Q: What does RPA@r²SCAN give for ordered Sn0.5Ge0.5O2 (P-421m, #113)?
A: The heat of formation is -1.87 eV per atom.